Q: What does r²SCAN+rVV10 give for cubic TiMoTc2 (#225)?
A: The volume is 14.7 Å³/atom.

Task: estimate the r2SCAN meta-GGA result for WC-type hafnium monosulfide.
Answer: volume 17.1 Å³/atom

Q: What does r2SCAN meta-GGA give for monoclinic Lu2Mo4O15 (#14)?
A: The volume is 15.4 Å³/atom.

Task: estimate the r2SCAN meta-GGA result for cubic NaSrZrSbO6 (#216).
Answer: volume 13.1 Å³/atom

Q: What does r²SCAN+rVV10 give for tetragonal LiLa3Te4 (#139)?
A: The volume is 32.9 Å³/atom.

Task: estimate the HSE06 hybrid DFT result for triclinic Cu16Mg7FeO32 (#1).
Answer: volume 11.4 Å³/atom

Q: What does rev-vdW-DF2 give for tetragonal Nb5S2 (#139)?
A: The volume is 17.0 Å³/atom.

Q: What does r2SCAN meta-GGA give for Ti3Nb2B6 (Cmmm)?
A: The volume is 10.3 Å³/atom.